DFT results

Crystal & Space group & System & Method & Remark & Result \\
\hline
clean (100) surface of silicon with p(2×2) ordering of buckled dimers & - & surface Si atom (bonded to H and 3 Si; 0.5 Å below the adsorbate-free surface's top heavy atom) beside intact adsorbed SiH3(NiPr2), surface coverage 0.85 nm⁻² & r2SCAN on r2SCAN+rVV10 geometries & at best metastable, as a reacted form is lower & Bader charge of Si (ground state) 0.01 e; Bader charge of Si (with the core hole, counting its charge) -0.83 e \\
beta-Si3N4 & P63/m & interstitial Si, charge -2, atom: Si with 2 N at 2.21 to 2.54 Å and 4 Si at 2.37 to 2.61 Å, part of the defect & r²SCAN & - & Bader charge of Si (ground state) -0.62 e; change in the Bader charge of Si (from the perfect crystal) -3.70 e \\
hafnon (hafnium(IV) silicate) & - & (N$_{O}$ + H$_{i}$) complex, charge state 0 & r²SCAN & - & Bader charge of Si (one atom 3.0 Å from the defect's centre) 3.18 e; Bader charge of O (one atom 3.1 Å from the defect's centre) -1.48 e; Bader charge of O (one atom 3.2 Å from the defect's centre) -1.48 e; Bader charge of O (one atom 3.4 Å from the defect's centre) -1.48 e; Bader charge of Hf (one atom 4.7 Å from the defect's centre) 2.73 e \\
dehydrated a-SiO$_{2}$ surface carrying free OH groups (1.4 per nm²) alongside strained, exposed Si atoms & - & Si atom (in C3H7Cl2Si; bonded to C and 2 Cl, and to O of the surface) of reacted Si(nPr)Cl3 (split into C3H7Cl2Si (on O) and Cl (on Si)), surface coverage 0.69 nm⁻² & r2SCAN on r2SCAN+rVV10 geometries & one small patch, and a learned potential made the glass; the surface is metastable, as it has a lower form; other products may be lower & Bader charge of Si (ground state) 2.94 e; Bader charge of Si (with the core hole, counting its charge) 2.41 e; adsorbate's gain of Bader electrons with the core hole (which overstates the charge transfer) 0.22 \\
aluminium (Al) & Fm$\bar{3}$m & substitutional Si on the Al site at the (111) intrinsic stacking fault & r2SCAN (VASP) & - & Bader charge of Si (on the site nearest the fault plane) -1.5 e; shortest Si-Al distance (on the site nearest the fault plane) 2.800 Å; displacement of Si off its site (on the site nearest the fault plane) 0.02 Å; Bader charge of Si (far from the fault) -1.6 e; shortest Si-Al distance (far from the fault) 2.808 Å; displacement of Si off its site (far from the fault) 0.00 Å \\
4H-SiC & P63mc & N on C's site next to interstitial F, 4H polytype, charge 0, on the C site with 4 Si at 1.89 Å & r²SCAN & - & Bader charge of Si (mean over 2 atoms 1.6 Å from the defect's centre) 2.79 e; Bader charge of Si (mean over 2 atoms 2.6 Å from the defect's centre) 2.79 e; Bader charge of C (mean over 4 atoms 2.6 Å from the defect's centre) -2.68 e; Bader charge of Si (one atom 2.7 Å from the defect's centre) 2.71 e; Bader charge of Si (one atom 2.8 Å from the defect's centre) 2.74 e; Bader charge of C (one atom 3.5 Å from the defect's centre) -2.67 e \\
bare C54-TiSi2(001) & - & surface Si atom (bonded to Si and 4 Ti, and to Ti of the adsorbate; 0.2 Å below the adsorbate-free surface's top heavy atom; one of 2 alike) beside reacted TiCl4 (split into Cl3Ti (on Si and Ti) and Cl (on Ti)), coverage 0.64 per nm² & r2SCAN on r2SCAN+rVV10 geometries & the thin slab distorts; the surface is metastable, as it has a lower form; other products may be lower & Bader charge of Si (ground state) -0.61 e; Bader charge of Si (with the core hole, counting its charge) -1.20 e; range of the initial-state Si 2p3/2 shifts over the like atoms (highest less lowest) 0.20 eV \\
adsorbate-free Rh(111) & - & Si atom (in ClSi; bonded to Cl, and to 3 Rh of the surface) of reacted SiH3Cl (split into ClSi (on Rh) and 3 × H (on Rh)), surface coverage 1.01 nm⁻² & r2SCAN on r2SCAN+rVV10 geometries & other products may be lower & Bader charge of Si (ground state) 1.70 e; Bader charge of Si (with the core hole, counting its charge) 0.69 e; adsorbate's gain of Bader electrons with the core hole (which overstates the charge transfer) 1.78 \\